BEEF-vdW gives Sb2Ga2PAs3 in F-43m an energy of formation of 0.13 eV per atom.

MACE-MPA-0 (machine-learned potential) predicts that Ba<sub>4</sub>NiAu in C2/m has a volume of 47.6 Å³ per atom.

rev-vdW-DF2 predicts that VPt<sub>2</sub>S<sub>2</sub>Se<sub>4</sub> in P-3m1 (spins alternating (0001) planes) has a density of states within about 0.4 eV of the Fermi level of 0.454 states/eV per atom, a largest spin moment on one atom of 1.468 μB and an energy relative to the ferromagnetic start of -0.30 meV per V atom.

HSE03 predicts that La<sub>2</sub>Rh<sub>4</sub>FeBi<sub>3</sub> in P-4m2 (remark: not the ground state) has a density of states within about 0.2 eV of the Fermi level of 0.403 states/eV per atom, a spin polarisation near the Fermi level of -26.48 % and a largest spin moment on one atom of 3.499 μB.

HSE06 hybrid DFT predicts that TiRuNi3Al3 in Amm2 (-0.8% uniaxial strain along [100]) has a density of states within about 0.2 eV of the Fermi level of 0.374 states/eV per atom.

GFN1-xTB (tight binding) gives 2H-NbS<sub>2</sub> in P6<sub>3</sub>/mmc (-1% uniaxial strain along [11-20]) (remark: doubtful: this method may have relaxed the cell to another structure than the given one) a volume of 15.7 Å³ per atom.

SOGGA predicts that Au2Cu3 in R-3m has a volume of 13.8 Å³ per atom.

PET-OMat-S (machine-learned potential) gives AgCu<sub>2</sub>Sn<sub>4</sub> in C2/m (on the lattice of NiCu2Sn4) a shear modulus (Hill average) of 14.22 GPa, a Young's modulus (Hill average) of 40.81 GPa, a Poisson's ratio (Hill average) of 0.435, a longitudinal speed of sound in a polycrystal of 3.772 km/s, a transverse speed of sound in a polycrystal of 1.281 km/s and an elastic Debye temperature of 161.3 K.

r2SCAN meta-GGA predicts that CsClF<sub>2</sub> in R-3m has a mean electron mass of 1.64 electron masses.

r2SCAN meta-GGA gives Ag<sub>7</sub>Ni<sub>2</sub> in I4/mmm (started as Immm) (remark: doubtful) a spin polarisation near the Fermi level of -44.94 %.

HSE06 hybrid DFT predicts that LaZnPb in P6<sub>3</sub>mc has a calculated band gap of 0.00 eV.

r2SCAN meta-GGA predicts that Fe<sub>3</sub>ZnCd<sub>2</sub> in P4/mmm has a volume of 14.9 Å³ per atom.